Calculated properties

We ran GGA-PBEsol on a 2D form of WTe2 and found that its ionisation energy is 4.8 eV.
We ran MS2 on wurtzite CdSe(10-10) (7.6 Å thin film) and found that its ionisation energy is 5.8 eV. When CdSe (wurtzite, P63mc) is measured, the ionisation energy is 6.5 eV.
We ran GGA-PBEsol on cubic BAs(110) (space group F-43m) (10.2 Å thin film) and found that its ionisation energy is 5.2 eV.
We ran WC on m-ZrO2(010) (7.8 Å thin film) and found that its ionisation energy is 3.4 eV.
We ran SCAN on the (100) surface of GeSc2Te4 (space group I-4m2) (8.9 Å film) and found that its ionisation energy is 4.9 eV.
We ran DFT-LDA on CdZn2S2Se(100) (space group I-4m2) (9.9 Å thin film) and found that its ionisation energy is 5.8 eV.
When a 2D form of 3R-MoSSe (N = 3 layers) is calculated with r²SCAN+rVV10 (remark: doubtful), the ionisation energy is 6.0 eV.
We ran r2SCAN meta-GGA on the (001) surface plane of ferruccite (NaBF4) (space group Cmcm) (6.9 Å thin film) and found that its ionisation energy is 9.8 eV.